rev-vdW-DF2 predicts that an adlayer of EtCp on Rh(100) (1.16 nm² cell) has a work function for an areal density of 0.9 adsorbates per nm² of 4.50 eV, an average Bader charge per adsorbate at a coverage of 0.9 nm⁻² of -0.16 e, a work function for an areal density of 1.7 adsorbates per nm² of 4.00 eV, an average Bader charge per adsorbate at a coverage of 1.7 nm⁻² of -0.25 e, a work function for an areal density of 2.6 adsorbates per nm² of 3.77 eV and an average Bader charge per adsorbate at a coverage of 2.6 nm⁻² of -0.30 e.
PBEsol ΔSCF on HSE06 geometries predicts that a Ge atom (bonded to 2 Si at 2.40 to 2.55 Å and 1 Ge at 2.46 Å; 2.0 Å from the defect's centre; 6.3 Å into the Si0.5Ge0.5 from the interface) at a Ge vacancy (charge 0; 4.9 Å into the Si0.5Ge0.5 from the interface) in a stack of pseudomorphic Si0.5Ge0.5 on Si(001) (remark: atoms' shifts narrowly missed their lab check; one small model of the interface) has a Ge 2p core-level shift relative to the same atom in the defect-free structure of -0.18 eV, a Ge 2p chemical shift due to initial-state effects, relative to the same atom in the defect-free system of 0.04 eV and a final-state relaxation contribution to the Ge 2p BE shift vs. the same atom with no defect of -0.22 eV.
HSE06 predicts that C_O + H near the a-Al₂O₃/bixbyite-In₂O₃(001) interface (at a depth of 0.4 Å in amorphous Al₂O₃ from interface 1) (remark: one site in one model; includes a wider rearrangement of the stack; the passivant doesn't stay bonded at the defect; an unsure charge correction; not checked against measurements) has a H binding energy at fixed charge state q = +5 (free-atom reference, positive = bound) of 4.68 eV and a H binding energy Eb (free-atom reference, positive if bound, EF at the bixbyite In₂O₃ CBM) of 3.19 eV.
transition-state theory on PBEsol with r2SCAN+rVV10's prefactor gives an individual tin adatom on the surface of monolayer 1T-ZrS₂ (remark: the same calculation in r2SCAN+rVV10 missed its lab check on barriers) an adatom hop rate per path along the easy diffusion direction at 25 °C of 42000 s⁻¹, an adatom hop rate per path along the easy diffusion direction at 100 °C of 1.5e+06 s⁻¹, an adatom hop rate per path along the easy diffusion direction at 250 °C of 9.1e+07 s⁻¹ and an adatom hop rate per path along the easy diffusion direction at 400 °C of 8.7e+08 s⁻¹.
PBE0-D3(BJ)/SMD//B3LYP-D4 gives the acid hydrolysis of the Ge-O bond in Ge(OH)₃-OH by aqueous H₃O⁺ (3 extra explicit H2O, [etchant] = 1 M, associative pathway) (remark: this method missed its lab check; probably too high, as the hydronium must stay beside the bond) a reactant-complex free energy at 25 °C, referenced to the free reactants of 22.6 kJ mol⁻¹, a Gibbs free energy difference ΔG at 25 °C of transition state 1 (Ge-O formation accompanied by H transfer) with respect to the sum of the isolated reactants of 45.5 kJ mol⁻¹, a free energy ΔG of the reaction intermediate referenced to infinitely separated reactants (adduct, 25 °C) of 45.4 kJ mol⁻¹, a ΔG_TS2 (Ge-O breaking + H transfer, T = 25 °C, relative to the free reactants) of 45.6 kJ mol⁻¹ and a relative Gibbs energy of the post-reaction complex (25 °C, separated reactants as zero) of 20.9 kJ mol⁻¹.
PBEsol on rescaled r2SCAN geometries gives argon trapped by the carbon vacancy in TiC [Fm3̄m, no. 225] (Ar adjacent to 6 Ti and 12 C) (remark: not checked against measurements; the lowest interstitial has a host atom off its site, which may take a high barrier to reach) an interstitial Ar–vacancy binding energy without zero-point correction (positive = attractive) of 3.56 eV and an Ar–vacancy binding energy (relative to interstitial Ar, positive for attraction, with r2SCAN ZPE correction) of 3.56 eV.
r2SCAN+rVV10//rev-vdW-DF2 gives atomically adsorbed tungsten on the Si termination of tetragonal WSi₂(112) after preadsorption of 12.1 Si atoms per nm² (A = 1.24 nm²) (remark: the same calculation in rev-vdW-DF2 missed its lab check on clean surfaces; the surface itself rearranges; the layer rearranges into a higher form than its reference, and a lower one may exist) an E_f vs. bulk W of 0.03 eV and an adsorption energy relative to that on the clean surface (positive = destabilized) of -1.50 eV.
r2SCAN predicts that Sb_Ir in IrSi [Pnma, no. 62] (chemical-potential range limited by precipitation of the pure elements or by vacancies forming spontaneously, without other compounds as competing phases) (remark: not checked against measurements) has a defect formation energy of dissolved Sb, Ir-rich chemical potentials, bulk Sb reference of 3.16 eV and a defect formation energy of dissolved Sb, Si-rich chemical potentials, bulk Sb reference of 1.70 eV.
r2SCAN predicts that Hf_Mg in MgO [Fm3̄m, no. 225] (N↑ − N↓ equivalent to 1 μB at q = +1 and 2 μB at q = 0) (remark: a real capture probably passes through an excited state; from an extrapolated curve; such barriers missed their lab check, and real ones can be far lower) has an electron capture barrier Eb (classical, CCD, initial charge state q = +1) of 0.22 eV and a Marcus barrier for electron capture in charge state +1 of 0.22 eV.
r2SCAN on r2SCAN+rVV10 geometries predicts that a surface Ge atom (bonded to H and 2 Ge, and to S of the adsorbate; 0.1 Å above the adsorbate-free surface's top heavy atom) beside adsorbed atomic S on Si0.5Ge0.5(100)-(2×1), with one H on each dimer atom (coverage 0.82 per nm²) (remark: one random arrangement of the alloy; a bond of the surface opens) has an atoms-in-molecules (AIM) charge on Ge in the ground state of 0.64 e and an atoms-in-molecules (AIM) charge on Ge with the core vacancy present and its charge counted of 0.42 e.
one-shot HSE06 on r2SCAN+rVV10 orbitals and geometries predicts that a free-standing (101) film of 6 cation layers cut from tetragonal (P42/nmc) Hf0.5Zr0.5O2 (indexed on a 3.6 × 3.6 × 5.2 Å cell, Hf and Zr in alternate planes, with 2 H2O taken up on each face, doped with 2 Gd for Hf and 1 O vacancy per 45 Å² cell, dopants in the second cation layer at the face with the higher vacuum level before doping) (remark: not checked against measurements; includes a lasting rearrangement of the host; includes a move of the O vacancy to the surface; sensitive to the arrangement of H; the k-mesh can miss a band edge; 4f levels left out) has an IP (face with the higher vacuum level prior to doping) of 6.27 eV, an ionisation energy at the face with the lower vacuum level before doping of 7.71 eV, a χ at the face whose vacuum level was higher before doping of 1.02 eV, an electron affinity at the face with the lower pre-doping vacuum level of 2.46 eV and a calculated band gap Eg (counting any surface states) of 5.25 eV.
ωB97M-V/SMD//B3LYP-D4 gives Si(OH)₂F–OSi(OH)₃ + H₃O⁺(aq) (Si–O acid hydrolysis, SiO₂ cluster model) (with 1 more explicit water and 1 M etchant, adduct-forming associative path) (remark: this method missed its lab check; with so few waters the separated reactants lie too high, so the etchant seems too reactive) a reactant-complex free energy at 25 °C, referenced to the free reactants of 29.3 kJ mol⁻¹, a Gibbs free energy of the first transition state (Si-O bond formation) relative to the separated reactants at 25 °C of 60.5 kJ mol⁻¹, a G_rel of the 1st intermediate (adduct, T = 25 °C, referenced to separated reactants) of 59.4 kJ mol⁻¹, a relative free energy of the second transition structure (H transfer) at 25 °C, with the sum of the isolated reactants set to zero of 88.7 kJ mol⁻¹, a Gibbs free energy change from the separated reactants to the second intermediate, an adduct, at 25 °C of 86.9 kJ mol⁻¹ and a Gibbs free energy of TS3 (H transfer) relative to the separated reactants at 25 °C of 88.8 kJ mol⁻¹.